With r2SCAN+rVV10, we obtain for an isolated Mo adatom on Cu(100) with 25% Pt in the top layer (remark: functionals disagree on its spin; the added element's arrangement is assumed) a nearest Cu neighbor distance in the transition-state geometry of the most favorable hop of 2.44 Å, a perpendicular height at the transition state for the most favourable hop, referenced to the clean surface's highest atom of 1.88 Å, a Bader charge in the transition state (TS) of the easiest hop of 0.51 e and an absolute Hirshfeld spin moment of the adatom at the saddle point of the easiest hop of 4.16 Bohr magnetons.